First-principles data

HSEsol predicts that a (11-20)-oriented surface of hexagonal Mn<sub>2</sub>IrN in P-6m2, hexagonal (6.6 Å film) has a maximum atom-resolved spin moment of 3.780 μ_B.

mBEEF predicts that trigonal InSiO<sub>3</sub> in P-31m, trigonal has a calculated electronic band gap of 3.51 eV.

PBEsol predicts that a (10-10)-oriented surface of hexagonal EuHgPb in P6<sub>3</sub>mc, hexagonal (8.6 Å film) has a magnetic moment of 2.38 μB per atom.

r²SCAN gives a (001)-oriented surface of tetragonal SrMg<sub>4</sub>Ag<sub>2</sub> in P4<sub>2</sub>/mnm, tetragonal (11.4 Å film) an electron work function of 3.54 eV.

MACE-MPA-0 (machine-learned potential) gives hexagonal ZrCuSn in P6<sub>3</sub>mc, hexagonal a lowest zone-centre optic mode frequency (negative when imaginary) of 112.1 cm-1.

PBEsol gives a (10-10)-oriented surface of trigonal MgYNi<sub>2</sub>Ga<sub>2</sub> in P-3m1, trigonal (14.4 Å film) an E<sub>surf</sub> of 1.88 J/m².

PBEsol predicts that a neutral Ni-on-U antisite defect (NiU) in orthorhombic UNi<sub>2</sub>Al<sub>3</sub> in Cmmm, orthorhombic (36-atom cell) has a D(E) averaged from about 0.4 eV below to about 0.4 eV above E<sub>F</sub> of 1.150 states/eV per atom, an electron spin polarization in an energy window around E<sub>F</sub> of 8.23 %, a total spin magnetic moment of the cell of 1.527 μ_B and a maximum atom-resolved spin moment of 1.617 μ_B.

HISS gives a (10-11)-oriented surface of rhombohedral Mo<sub>6</sub>Cr<sub>7</sub> in R-3m, rhombohedral (8.2 Å film) a calculated electronic band gap of 0.00 eV.

PBEsol predicts that a neutral Pd vacancy (VPd) in cubic MgRhPdGa in F-43m, cubic (32-atom cell) has a D(E) averaged from about 0.4 eV below to about 0.4 eV above E<sub>F</sub> of 0.363 states/eV per atom.

LDA gives a (11-20)-oriented surface of trigonal BaGaGeH in P3m1, trigonal (10.8 Å film) a CBM depth below vacuum of 3.31 eV.

vdW-DF3-opt1 predicts that a Sb substitutional on Ti (SbTi) in tetragonal Ti<sub>2</sub>Rh in I4/mmm, tetragonal (25% Sb) has a D(E) averaged from about 0.4 eV below to about 0.4 eV above E<sub>F</sub> of 0.771 states/eV per atom.

PBEsol predicts that a (110)-oriented surface of tetragonal Ba<sub>3</sub>Mg<sub>2</sub> in P4/mmm, tetragonal (9.1 Å film) has a D(E) averaged from about 0.2 eV below to about 0.2 eV above E<sub>F</sub> of 1.373 states/eV per atom.